Within mBJ, MgSnP₂O₈ in C2/m, monoclinic ((010) in-plane biaxial strain of +1%, no out-of-plane cell relaxation) is found to have a theoretical band gap of 4.83 eV.
C₂H₆Cd in P2₁/c, monoclinic (1 GPa) was studied in r2SCAN+D3(BJ)-ATM, where its theoretical band gap equals 4.18 eV.
InGaTe₃ in P6₃/mmc, hexagonal was studied in r²SCAN, where its density equals 5.833 g/cm³, its mean distance to the nearest neighbour equals 2.836 Å, its lattice constant a equals 4.559 Å, its lattice constant c equals 17.95 Å and its mean distance from the Te site to its first shell of neighbours equals 2.919 Å.
Within rVV10, CBr2Se4 in Pna21 (at 1 GPa) is found to have a lowest optical phonon at the zone centre (negative if imaginary) of 18.42 cm⁻¹.
Pb₄HfZr₃S₁₂ in Pm, monoclinic was studied in GGA-PBEsol, where its hole mass (harmonic mean over directions) equals 0.685 m_e.
Ir₂CuAl₄ in R-3m, rhombohedral was studied in LAK, where its density of states within about 0.2 eV of the Fermi level equals 0.230 states/eV per atom.
Within r²SCAN, Ba₃ZrTi₂O₉ in Amm2, orthorhombic (remark: doubtful) is found to have a hole mass (harmonic mean over directions) of 1.423 m_e.
Within r²SCAN, Ti3ZrBi2P2 in P-3m1 (P3m1 order with 4% unlike pairs) is found to have a volume of 19.6 Å³/atom.